Computed values

Formula, Space group, System, Theory, Remark, Result
TeSO6, R-3, -, PET-MAD-S 1.6 (machine-learned potential), -, GH 157.8 GPa; Hill-averaged Young's modulus 356.1 GPa; C11 331.2 GPa; C12 -6.15 GPa; C13 107.1 GPa; C33 412.2 GPa
Lu₂BiPO₈, C2, -, r2SCAN+rVV10, -, volume per atom 12 Å³ per atom
C54 TiGe2, Fddd, +0.5% biaxial strain in the (001) plane, HSE06 hybrid DFT, -, minimum optical phonon frequency ω_min at the Γ point (imaginary modes negative) 93.65 1/cm
TlSbF₆, R3̄, -, DFT-LDA, -, hole effective mass (harmonic mean over directions) 3.985 m0
intermetallic IrNi, Pm3̄m, cell parameters taken from IrAl, MACE-MPA-0 (machine-learned potential), without LO-TO splitting, highest optical phonon frequency at Γ 175 1/cm
MgCd₄S₅ (magnesium cadmium sulfide), R3m, -3.6% biaxial strain parallel to (112̄0), DFT (PBEsol), -, volume per atom 23 Å³ per atom
Ti4CN3, Amm2, -, SevenNet-l3i5 (machine-learned potential), -, volume per atom 10 Å³ per atom
Ge₄SeTe₃, Cmmm, -, HSE06 hybrid DFT, -, ΔHf 0.0 eV/atom